Calculated properties

1. a-InZnO (In:Zn = 2:1), In atom (bonded to 5 O at 2.06 to 2.22 Å), defect-free, quenched sample 8: LAK on r2SCAN geometries (remark: such values missed their lab check, which had only other elements; a learned potential made the glass) ¹¹⁵In NQCC (C_Q) 226 MHz
2. amorphous indium gallium zinc oxide with an atomic ratio of In:Ga:Zn = 4:1:1, In atom (with a share of the trapped electrons; neighbours O at 2.11, 2.12, 2.17 and 2.17 Å; nearest metal In at 2.94 Å; 1.87 Å from the defect) at an O vacancy (charge 0; the missing O was bonded to 2 In and 1 Ga; nearest metals In at 1.3 Å, In at 1.9 Å, Ga at 2.6 Å, Zn at 3.1 Å and In at 3.9 Å): LAK on r2SCAN geometries (remark: such values missed their lab check, which had only other elements; a learned potential made the glass) ¹¹⁵In NQCC (C_Q) 152 MHz, asymmetry η_Q of the quadrupole coupling tensor 0.65
3. a-InGaO (In:Ga = 2:1), In atom (bonded to 7 O at 2.13 to 2.43 Å), defect-free, quenched sample 3: LAK on r2SCAN geometries (remark: such values missed their lab check, which had only other elements; a learned potential made the glass) ¹¹⁵In NQCC (C_Q) -148 MHz
4. a-InGaO (In:Ga = 1:1), In atom (bonded to 5 O at 2.04 to 2.32 Å), defect-free, quenched sample 7: r2SCAN with semicore states (remark: such values missed their lab check, which had only other elements; a learned potential made the glass) ¹¹⁵In NQCC (C_Q) -435 MHz
5. amorphous indium gallium zinc oxide with an atomic ratio of In:Ga:Zn = 5:1:3, In atom (bonded to 5 O at 2.05 to 2.29 Å), defect-free, quenched sample 6: r2SCAN with semicore states (remark: such values missed their lab check, which had only other elements; a learned potential made the glass) ¹¹⁵In NQCC (C_Q) 381 MHz
6. amorphous In-Zn oxide (In:Zn = 1:3), In atom (bonded to 5 O; 3.82 Å from the defect) at an O vacancy (charge +2; the missing O was bonded to 3 In and 1 Zn; nearest metals In at 2.0 Å, Zn at 2.3 Å, In at 2.4 Å, In at 2.7 Å and In at 3.5 Å): r²SCAN (remark: such values missed their lab check, which had only other elements; a learned potential made the glass; includes a lasting rearrangement of the glass) ¹¹⁵In NQCC (C_Q) 286 MHz, asymmetry η_Q of the quadrupole coupling tensor 0.43
7. a-InZnO (In:Zn = 5:1), In atom (bonded to 5 O; 2.35 Å from the defect) at an O vacancy (charge +2; the missing O was bonded to 3 In; nearest metals In at 2.3 Å, In at 2.5 Å, In at 2.8 Å, In at 3.2 Å and In at 3.2 Å): LAK on r2SCAN geometries (remark: such values missed their lab check, which had only other elements; a learned potential made the glass) ¹¹⁵In NQCC (C_Q) -229 MHz
8. amorphous indium gallium zinc oxide with an atomic ratio of In:Ga:Zn = 2:1:3, In atom (bonded to 5 O; 3.74 Å from the defect) at interstitial H (charge +1; as a hydroxyl; nearest metals Zn at 2.2 Å, Zn at 2.4 Å, Zn at 2.4 Å, Zn at 2.5 Å and Zn at 3.2 Å): r²SCAN (remark: such values missed their lab check, which had only other elements; a learned potential made the glass; includes a lasting rearrangement of the glass) ¹¹⁵In NQCC (C_Q) 213 MHz, asymmetry η_Q of the quadrupole coupling tensor 0.45
9. a-InGaO (In:Ga = 1:5), In atom (bonded to 5 O at 2.09 to 2.20 Å), defect-free, quenched sample 8: LAK on r2SCAN geometries (remark: such values missed their lab check, which had only other elements; a learned potential made the glass; the sign means little, as η is near 1) ¹¹⁵In NQCC (C_Q) 242 MHz
10. a-InZnO (In:Zn = 1:2), In atom (with a share of the trapped electrons; neighbours O at 2.15, 2.21, 2.28, 2.31 and 2.34 Å; nearest metal Zn at 2.74 Å; 1.95 Å from the defect) at an O vacancy (charge 0; the missing O was bonded to 3 In and 2 Zn; nearest metals Zn at 1.6 Å, In at 1.9 Å, In at 2.4 Å, Zn at 2.4 Å and In at 2.7 Å): LAK on r2SCAN geometries (remark: such values missed their lab check, which had only other elements; a learned potential made the glass; includes a lasting rearrangement of the glass) ¹¹⁵In NQCC (C_Q) -163 MHz, asymmetry η_Q of the quadrupole coupling tensor 0.19
11. amorphous indium gallium zinc oxide with an atomic ratio of In:Ga:Zn = 10:1:1, In atom (bonded to 6 O; 2.99 Å from the defect) at interstitial H (charge -1; as H on metal; nearest metals In at 1.9 Å, In at 2.0 Å, Zn at 2.5 Å, In at 3.0 Å and In at 3.6 Å): LAK on r2SCAN geometries (remark: such values missed their lab check, which had only other elements; a learned potential made the glass; usually not the lowest form at this charge) ¹¹⁵In NQCC (C_Q) 236 MHz
12. a-InGaO (In:Ga = 3:1), In atom (bonded to 6 O at 2.07 to 2.52 Å), defect-free, quenched sample 7: r2SCAN with semicore states (remark: such values missed their lab check, which had only other elements; a learned potential made the glass) ¹¹⁵In NQCC (C_Q) -177 MHz
13. amorphous indium gallium zinc oxide with an atomic ratio of In:Ga:Zn = 1:4:1, In atom (bonded to 5 O; 3.83 Å from the defect) at interstitial H (charge -1; as a hydroxyl; nearest metals Ga at 2.4 Å, Ga at 2.5 Å, In at 2.5 Å, Ga at 3.3 Å and Ga at 3.5 Å): HSE06 on r2SCAN geometries (remark: such values missed their lab check, which had only other elements; a learned potential made the glass; the structure isn't a minimum in HSE06; metals trap two of the electrons, and in HSE06 such forms are almost never as stable as charge +1; includes a lasting rearrangement of the glass) ¹¹⁵In NQCC (C_Q) 186 MHz
14. a-InGaO (In:Ga = 1:2), In atom (bonded to 6 O; 2.98 Å from the defect) at interstitial H (charge +1; as a hydroxyl; nearest metals Ga at 2.3 Å, In at 2.6 Å, In at 2.6 Å, Ga at 2.7 Å and Ga at 2.7 Å): r²SCAN (remark: such values missed their lab check, which had only other elements; a learned potential made the glass) ¹¹⁵In NQCC (C_Q) -322 MHz, asymmetry η_Q of the quadrupole coupling tensor 0.50
15. amorphous indium gallium zinc oxide with an atomic ratio of In:Ga:Zn = 3:2:1, In atom (bonded to 6 O at 2.12 to 2.49 Å) (the higher in coupling of 2 such), defect-free, quenched sample 3: LAK on r2SCAN geometries (remark: such values missed their lab check, which had only other elements; a learned potential made the glass; the sign means little, as η is near 1) ¹¹⁵In NQCC (C_Q) 218 MHz
16. amorphous In2O3, In atom (bonded to 4 O at 2.00 to 2.12 Å), defect-free, quenched sample 7: r2SCAN with semicore states (remark: such values missed their lab check, which had only other elements; a learned potential made the glass) ¹¹⁵In NQCC (C_Q) -220 MHz
17. amorphous indium gallium zinc oxide with an atomic ratio of In:Ga:Zn = 3:1:1, In atom (bonded to 6 O at 2.12 to 2.29 Å), defect-free, quenched sample 5: r2SCAN with semicore states (remark: such values missed their lab check, which had only other elements; a learned potential made the glass) ¹¹⁵In NQCC (C_Q) -149 MHz
18. amorphous indium gallium zinc oxide with an atomic ratio of In:Ga:Zn = 2:3:1, In atom (bonded to 6 O; 3.84 Å from the defect) at an O vacancy with one H 2.9 Å away (charge -1; as H on metal; the missing O was bonded to 2 In and 2 Ga; the metals nearest to the vacant site are Zn at 0.9 Å, In at 2.2 Å, In at 2.4 Å, Ga at 2.6 Å and Zn at 3.4 Å): HSE06 on r2SCAN geometries (remark: such values missed their lab check, which had only other elements; a learned potential made the glass; metals trap two of the electrons, and in HSE06 such forms are almost never as stable as charge +1) ¹¹⁵In NQCC (C_Q) -272 MHz
19. a-InZnO (In:Zn = 1:1), In atom (bonded to 4 O; to 5 O without the defect; 2.17 Å from the defect) at an O vacancy (charge +2; the missing O was bonded to 1 In and 2 Zn; nearest metals Zn at 2.0 Å, Zn at 2.1 Å, In at 2.2 Å, Zn at 3.4 Å and Zn at 3.6 Å): HSE06 on r2SCAN geometries (remark: such values missed their lab check, which had only other elements; a learned potential made the glass) ¹¹⁵In NQCC (C_Q) 316 MHz
20. amorphous indium gallium zinc oxide with an atomic ratio of In:Ga:Zn = 5:1:6, In atom (bonded to 6 O; 3.68 Å from the defect) at interstitial H (charge -1; as a hydroxyl; nearest metals In at 2.7 Å, Zn at 2.7 Å, Ga at 2.8 Å, Zn at 2.8 Å and Zn at 3.3 Å): r²SCAN (remark: such values missed their lab check, which had only other elements; a learned potential made the glass; it may ionize in a larger cell; metals trap two of the electrons, and in HSE06 such forms are almost never as stable as charge +1; the sign means little, as η is near 1) ¹¹⁵In NQCC (C_Q) -164 MHz, asymmetry η_Q of the quadrupole coupling tensor 0.90
21. amorphous indium gallium zinc oxide with an atomic ratio of In:Ga:Zn = 1:2:1, In atom (bonded to 6 O; 3.04 Å from the defect) at interstitial H (charge +1; as a hydroxyl; nearest metals Ga at 2.3 Å, Ga at 2.6 Å, In at 2.7 Å, Ga at 2.8 Å and In at 3.0 Å): HSE06 on r2SCAN geometries (remark: such values missed their lab check, which had only other elements; a learned potential made the glass) ¹¹⁵In NQCC (C_Q) -188 MHz
22. amorphous indium gallium zinc oxide with an atomic ratio of In:Ga:Zn = 1:1:4, In atom (bonded to 5 O; 3.97 Å from the defect) at an O vacancy holding one H (charge -1; as H on metal; the missing O was bonded to 1 Ga and 2 Zn; nearest metals Ga at 1.6 Å, Zn at 1.7 Å, Zn at 2.3 Å, Zn at 3.1 Å and Zn at 3.2 Å): HSE06 on r2SCAN geometries (remark: such values missed their lab check, which had only other elements; a learned potential made the glass; metals trap two of the electrons, and in HSE06 such forms are almost never as stable as charge +1; the sign means little, as η is near 1) ¹¹⁵In NQCC (C_Q) -192 MHz
23. amorphous indium gallium zinc oxide with an atomic ratio of In:Ga:Zn = 3:1:2, In atom (bonded to 6 O; 3.78 Å from the defect) at two interstitial H from a split H2 (charge 0; as one H on metal and a hydroxyl; the metals nearest to either H are Zn at 1.6 Å, Zn at 1.9 Å, Ga at 2.3 Å, Zn at 2.5 Å and In at 2.7 Å): LAK on r2SCAN geometries (remark: such values missed their lab check, which had only other elements; a learned potential made the glass; includes a lasting rearrangement of the glass) ¹¹⁵In NQCC (C_Q) -123 MHz